At the r2SCAN+U level, a (20$\bar{1}$)-oriented surface of ZnFeO(PO$_{4}$) in #9 (remark: may be polar) shows a surface energy of 1.04 J m-2. According to r²SCAN, TeSeO$_{4}$(110) surface in #46 has a surface energy of 0.47 J m-2. According to r²SCAN, Mg$_{3}$Ag$_{7}$Hg$_{2}$(112) surface in #123 has a surface energy of 0.82 J m-2. According to r²SCAN, LiPrSb(111) surface in #129 has a surface energy of 0.74 J m-2. According to r²SCAN, the (100) surface of Tm4Mn4Sn7 in I4/mmm has a surface energy of 0.98 J m-2. According to r²SCAN, TbPtGe$_{2}$(001) surface in #71 has a surface energy of 1.20 J m-2. At the r²SCAN level, Nb$_{3}$Te$_{4}$(10$\bar{1}$0) surface in #176 shows a surface energy of 0.49 J m-2. At the r²SCAN level, NaGeN(10$\bar{1}$0) surface in #186 shows a surface energy of 0.96 J m-2. At the r²SCAN level, Zr$_{5}$AgSn$_{3}$(0001) surface in #193 shows a surface energy of 1.54 J m-2. At the r²SCAN level, Zr$_{2}$TiC$_{2}$(10$\bar{1}$) surface in #12 shows a surface energy of 1.91 J m-2. At the r²SCAN level, Zr$_{2}$ZnAs(20$\bar{1}$) surface in #11 shows a surface energy of 1.64 J m-2. According to r²SCAN, the (310) surface of LiSc4O5 in I4/m has a surface energy of 1.14 J m-2. According to r2SCAN+rVV10, NaCuS$_{2}$(031) surface in #58 has a surface energy of 0.38 J m-2. According to r²SCAN, Y$_{3}$PbC(100) surface in #221 has a surface energy of 1.00 J m-2. At the r²SCAN level, Fe$_{4}$Ti$_{2}$O$_{9}$(110) surface in #9 shows a surface energy of 1.16 J m-2. According to r2SCAN+rVV10, the (110) surface of ZnBe3Te4 in I-42m has a surface energy of 0.54 J m-2.